DFT results

[harmonic transition-state theory on optB88-vdW//rev-vdW-DF2] the reaction Cu(cod)* → Cu(cyclo[CH2CH2CHCHCH2CHCHCH])* + H* on Al/Cu-terminated θ-CuAl2(101), cod: 1,5-cyclooctadiene (remark: the same calculation in rev-vdW-DF2 missed its lab check on barriers): 200 °C forward rate constant, log10(k/s⁻¹) = 3.4, 300 °C forward rate constant, log10(k/s⁻¹) = 4.8, 400 °C forward rate constant, log10(k/s⁻¹) = 5.9, log₁₀(k_−1/s⁻¹), reverse step, per site with θ = 1 for each reacting adsorbate, T = 300 °C = 4.7
[harmonic transition-state theory on optB88-vdW//rev-vdW-DF2] SiH₂Cl₂* → SiH₂Cl* + Cl* on Ru/Si-terminated RuSi(110) (CsCl-type) with 14.4 Si per nm² already adsorbed, supercell area of 0.97 nm² (remark: the same calculation in rev-vdW-DF2 missed its lab check on clean surfaces' barriers): 200 °C forward rate constant, log10(k/s⁻¹) = 1.6, 300 °C forward rate constant, log10(k/s⁻¹) = 3.4, 400 °C forward rate constant, log10(k/s⁻¹) = 4.7, common logarithm of the reaction probability per molecule striking the surface from the gas at 300 °C = -8.5
[harmonic transition-state theory on rev-vdW-DF2] reaction Ru(acac)2(CO)* → Ru(acac)2* + CO* on Al/Ru-terminated RuAl(110), acac: acetylacetonate (remark: this method missed its lab check on barriers; the barrier may be too low, as DFT didn't follow the whole path): 200 °C forward rate constant, log10(k/s⁻¹) = 4.1, 300 °C forward rate constant, log10(k/s⁻¹) = 5.7, 400 °C forward rate constant, log10(k/s⁻¹) = 6.9, log₁₀(k_−1/s⁻¹), reverse step, per site with θ = 1 for each reacting adsorbate, T = 300 °C = 3.2
[harmonic transition-state theory on RPBE//rev-vdW-DF2] boron-assisted abstraction MoF₆* + B* → MoF₅* + BF* on Mo(110) precovered with 23.2 B per nm², supercell area of 1.12 nm² (remark: the path's real top is probably higher; only an estimate, as no saddle converged): log10 of the forward rate coefficient in s⁻¹ per surface site at 200 °C, for unit coverages of the reactants = 13.0, log10 of the forward rate coefficient in s⁻¹ per surface site at 300 °C, for unit coverages of the reactants = 13.1, log10 of the forward rate coefficient in s⁻¹ per surface site at 400 °C, for unit coverages of the reactants = 13.1
[harmonic transition-state theory on optB88-vdW//rev-vdW-DF2] CCHCHCHCO* → CCHCHCHC* + O* on Rh(100) (remark: the same calculation in rev-vdW-DF2 missed its lab check on barriers): 200 °C forward rate constant, log10(k/s⁻¹) = 4.3, 300 °C forward rate constant, log10(k/s⁻¹) = 5.8, 400 °C forward rate constant, log10(k/s⁻¹) = 6.9, log₁₀(k_−1/s⁻¹), reverse step, per site with θ = 1 for each reacting adsorbate, T = 300 °C = 3.9
[harmonic transition-state theory on rev-vdW-DF2] SiH₂I₂* → SiHI₂* + H* on Cl-precovered, Si-terminated NiSi₂(111) (8.7 Cl/nm²), supercell area of 1.15 nm² (remark: this method missed its lab check on clean surfaces' barriers; the surface itself rearranges; the layer rearranges into a higher form than its reference, and a lower one may exist): 200 °C forward rate constant, log10(k/s⁻¹) = -8.9, 300 °C forward rate constant, log10(k/s⁻¹) = -5.1, 400 °C forward rate constant, log10(k/s⁻¹) = -2.4, log10 of the reactive sticking coefficient at 300 °C, neglecting site blocking by the layer = -19.1
[harmonic transition-state theory on optB88-vdW//rev-vdW-DF2] reaction Ru(hfac)2(CO)2* → Ru(hfac)(CO)2* + hfac* on Ru(0001) precovered with 0.6 hfac per nm², 1.59 nm² cell, hfac: hexafluoroacetylacetonate (remark: the same calculation in rev-vdW-DF2 missed its lab check on clean surfaces' barriers; an adsorbed state may be short-lived; DFT didn't follow the whole path; may be too fast, as any rise to the separated fragments isn't counted): 200 °C forward rate constant, log10(k/s⁻¹) = 1.6, 300 °C forward rate constant, log10(k/s⁻¹) = 3.8, 400 °C forward rate constant, log10(k/s⁻¹) = 5.3
[harmonic transition-state theory on RPBE//rev-vdW-DF2] MoSi₂(110) surface step CH₃OH(a) → CH₃O(a) + H(a) (tetragonal phase, Mo/Si-terminated): 200 °C forward rate constant, log10(k/s⁻¹) = 3.9, 300 °C forward rate constant, log10(k/s⁻¹) = 5.4, 400 °C forward rate constant, log10(k/s⁻¹) = 6.5, log₁₀(k_−1/s⁻¹), reverse step, per site with θ = 1 for each reacting adsorbate, T = 300 °C = 1.4, common logarithm of the reaction probability per molecule striking the surface from the gas at 300 °C = -8.8
[harmonic transition-state theory on optB88-vdW//rev-vdW-DF2] Ti(CH₃)Cl* → Ti(CH₃)* + Cl* on the Si/Ti-terminated C54-TiSi₂(131) surface (lattice parameters a < b < c) (remark: the same calculation in rev-vdW-DF2 missed its lab check on barriers): 200 °C forward rate constant, log10(k/s⁻¹) = -0.7, 300 °C forward rate constant, log10(k/s⁻¹) = 1.7, 400 °C forward rate constant, log10(k/s⁻¹) = 3.4, log₁₀(k_−1/s⁻¹), reverse step, per site with θ = 1 for each reacting adsorbate, T = 300 °C = 9.8
[harmonic transition-state theory on rev-vdW-DF2] CH₃CH₂CH₂CH* → CH₃CH₂CH₂C* + H* on Pt(111) (remark: this method missed its lab check on barriers): 200 °C forward rate constant, log10(k/s⁻¹) = 11.3, 300 °C forward rate constant, log10(k/s⁻¹) = 11.5, 400 °C forward rate constant, log10(k/s⁻¹) = 11.7, log₁₀(k_−1/s⁻¹), reverse step, per site with θ = 1 for each reacting adsorbate, T = 300 °C = 3.6
[harmonic transition-state theory on r2SCAN+rVV10//rev-vdW-DF2] reaction Al(C2H5)(hfac)* → Al(hfac)* + C2H5* on Al/Cu-terminated η2-CuAl(001) (axes b < c < a), hfac: hexafluoroacetylacetonate (remark: the same calculation in rev-vdW-DF2 missed its lab check on barriers): 200 °C forward rate constant, log10(k/s⁻¹) = -4.9, 300 °C forward rate constant, log10(k/s⁻¹) = -1.9, 400 °C forward rate constant, log10(k/s⁻¹) = 0.2, log₁₀(k_−1/s⁻¹), reverse step, per site with θ = 1 for each reacting adsorbate, T = 300 °C = 4.5
[harmonic transition-state theory on RPBE//rev-vdW-DF2] AlH(CH₃)(ads) → AlH(ads) + CH₃(ads) on NiAl(100) with Al termination: 200 °C forward rate constant, log10(k/s⁻¹) = 3.0, 300 °C forward rate constant, log10(k/s⁻¹) = 4.6, 400 °C forward rate constant, log10(k/s⁻¹) = 5.7, log₁₀(k_−1/s⁻¹), reverse step, per site with θ = 1 for each reacting adsorbate, T = 300 °C = 2.9
[harmonic transition-state theory on optB88-vdW//rev-vdW-DF2] decomposition of SiBr₃Cl* to SiBr₃* and Cl* on the Sc/Si-terminated (010) surface of ScSi indexed with c < a < b (remark: the same calculation in rev-vdW-DF2 missed its lab check on barriers; the path may rise further; it probably has a faster way to split; only an estimate, as no saddle converged; further bonds break past the saddle): 200 °C forward rate constant, log10(k/s⁻¹) = 12.2, 300 °C forward rate constant, log10(k/s⁻¹) = 12.2, 400 °C forward rate constant, log10(k/s⁻¹) = 12.2, log₁₀(k_−1/s⁻¹), reverse step, per site with θ = 1 for each reacting adsorbate, T = 300 °C = 0.8, common logarithm of the reaction probability per molecule striking the surface from the gas at 300 °C = 0.0
[harmonic transition-state theory on RPBE//rev-vdW-DF2] elementary step CH₃CH₂CH₂* → CH₃CHCH₂* + H* at the Hf/N-terminated (100) surface of HfN: 200 °C forward rate constant, log10(k/s⁻¹) = 2.9, 300 °C forward rate constant, log10(k/s⁻¹) = 4.7, 400 °C forward rate constant, log10(k/s⁻¹) = 6.0, log₁₀(k_−1/s⁻¹), reverse step, per site with θ = 1 for each reacting adsorbate, T = 300 °C = 6.6
[harmonic transition-state theory on rev-vdW-DF2] dissociation of adsorbed SiHCl₃ into adsorbed SiHCl₂ and adsorbed Cl on the Si-terminated (110) surface of Mo₃Si precovered with 8.9 Cl per nm², supercell area of 1.35 nm² (remark: this method missed its lab check on clean surfaces' barriers; the saddle has no imaginary mode on a rigid slab; the surface itself rearranges; the layer rearranges into a higher form than its reference, and a lower one may exist; DFT didn't follow the whole path; the saddle is mainly another motion than the bond's breaking): 200 °C forward rate constant, log10(k/s⁻¹) = -23.0, 300 °C forward rate constant, log10(k/s⁻¹) = -17.2, 400 °C forward rate constant, log10(k/s⁻¹) = -13.0, log10 of the reactive sticking coefficient at 300 °C, neglecting site blocking by the layer = -30.9
[harmonic transition-state theory on optB88-vdW//rev-vdW-DF2] the reaction Ta(cyclo[CCHCHCHCH])(Cp)* → Ta(Cp)* + cyclo[CCHCHCHCH]* on N-terminated ε-TaN(10-11) (remark: the same calculation in rev-vdW-DF2 missed its lab check on barriers; an adsorbate's ring lies on the surface, and has nearly left its metal; a much lower path may exist): 200 °C forward rate constant, log10(k/s⁻¹) = -3.1, 300 °C forward rate constant, log10(k/s⁻¹) = -0.2, 400 °C forward rate constant, log10(k/s⁻¹) = 1.9